Calculations on Al2GeGa5 (space group P3m1) with PET-MAD-S 1.6 (machine-learned potential) yield a softest optical mode frequency at q = 0 (negative if unstable) of 29.47 cm-1.
With Stillinger-Weber (force field), we obtain for Hg4SSeTe2 (space group P3m1) a softest optical mode frequency at q = 0 (negative if unstable) of 28.39 cm-1.
With PET-OMat-S (machine-learned potential), we obtain for MgZnSe2 (space group R-3m) (+2% uniaxial strain along [0001]) a softest optical mode frequency at q = 0 (negative if unstable) of 39.07 cm-1.
Calculations on Zn3SeTe2 (space group P63mc) with PBE yield a softest optical mode frequency at q = 0 (negative if unstable) of 30.85 cm-1.